With r²SCAN+rVV10, we obtain for a (110)-oriented surface of ordered ZnGe0.5Si0.5P2 (I-4, No. 82) a surface energy of 1.09 J/m². With r²SCAN, we obtain for a (210)-oriented surface of antiperovskite Co3MgC a surface energy of 2.33 J/m². With r²SCAN, we obtain for a (100)-oriented surface of Ni14FeTi (P4/mmm, No. 123) a surface energy of 2.51 J/m². Calculations on the (10-1) surface of Y6C2N (C2/m) with r²SCAN yield a surface energy of 1.31 J/m². With r²SCAN, we obtain for the (110) surface of Zn(NO3)2 (Pa-3) a surface energy of 0.29 J/m². Calculations on a (010)-oriented surface of Ta3YC4 (Cmmm, No. 65) with r²SCAN yield a surface energy of 1.51 J/m². Calculations on the (211) surface of Ba3BiO (Pm-3m) with r²SCAN+rVV10 yield a surface energy of 0.49 J/m². Calculations on the (010) surface of Cu2GeTe2S (Imm2) with r²SCAN yield a surface energy of 0.26 J/m². With r²SCAN+rVV10, we obtain for a (20-1)-oriented surface of Zr5S2 (C2/c, No. 15) a surface energy of 1.63 J/m². With r²SCAN, we obtain for a (10-13)-oriented surface of AlFe3Sc2 (P63/mmc, No. 194) a surface energy of 1.86 J/m². With r²SCAN, we obtain for a (103)-oriented surface of Pd3IrLa2Ge4 (P-4m2, No. 115) a surface energy of 0.98 J/m². With RPBE, we obtain for a (211)-oriented surface of Co7Fe9 (Pm-3m, No. 221) a surface energy of 2.33 J/m². With r²SCAN+rVV10, we obtain for a (101)-oriented surface of InHg2AgTe4 (I-42m, No. 121) (remark: perhaps lowered by a distortion) a surface energy of 0.33 J/m². With r²SCAN+rVV10, we obtain for a (116)-oriented surface of Zn2Au2K (I4/mmm, No. 139) a surface energy of 0.74 J/m². With r²SCAN+rVV10, we obtain for a (11-1)-oriented surface of ReSn4Hg3Ag8Se16 (P1, No. 1) a surface energy of 0.30 J/m². With r²SCAN, we obtain for a (101)-oriented surface of BiLi (P4/mmm, No. 123) a surface energy of 0.34 J/m². Calculations on a (131)-oriented surface of NiCaGe2 (Cmcm, No. 63) (ISPIN = 1) with PBEsol yield a surface energy of 1.02 J/m². Calculations on a (010)-oriented surface of Ga3AsTeSe2 (Cm, No. 8) with r²SCAN+rVV10 yield a surface energy of 0.75 J/m². Calculations on a (013)-oriented surface of PtTa8Ti7C16 (P-1, No. 2) with r²SCAN yield a surface energy of 1.54 J/m². Calculations on a (12-32)-oriented surface of VCu3Te3Se (R3m, No. 160) with r²SCAN (remark: may be polar) yield a surface energy of 0.56 J/m². With r²SCAN, we obtain for a (211)-oriented surface of InCu2Y2 (P4/mbm, No. 127) a surface energy of 1.22 J/m². Calculations on a (20-1)-oriented surface of PdNi7Si8 (P-1, No. 2) (ISPIN = 1) with r²SCAN yield a surface energy of 1.79 J/m². Calculations on a (001)-oriented surface of SnTi7O16 (P1, No. 1) with r²SCAN yield a surface energy of 1.12 J/m². With r²SCAN, we obtain for a (121)-oriented surface of Ir6VTi5 (Immm, No. 71) a surface energy of 2.55 J/m². With r²SCAN+rVV10, we obtain for a (01-12)-oriented surface of Sc5Li3Te8 (R-3m, No. 166) a surface energy of 0.49 J/m². With r²SCAN, we obtain for a (107)-oriented surface of Pd4La3Ge4 (Immm, No. 71) a surface energy of 1.03 J/m². With r²SCAN, we obtain for a (10-13)-oriented surface of molybdenum mononitride (P63/mmc, No. 194) a surface energy of 2.21 J/m². With r²SCAN, we obtain for a (111)-oriented surface of Rh3Ge7 (Im-3m, No. 229) a surface energy of 0.82 J/m². Calculations on the (213) surface of scheelite-type AgTcO4 (I41/a) with r²SCAN yield a surface energy of 0.29 J/m². With r²SCAN, we obtain for a (01-11)-oriented surface of La2SbH3 (P-3m1, No. 164) (remark: may be polar) a surface energy of 0.68 J/m². With r²SCAN+rVV10, we obtain for a (10-10)-oriented surface of MgSc2O (P63/mmc, No. 194) a surface energy of 1.25 J/m². With r²SCAN, we obtain for the (012) surface of LiTa5Ru6 (Immm) a surface energy of 2.68 J/m².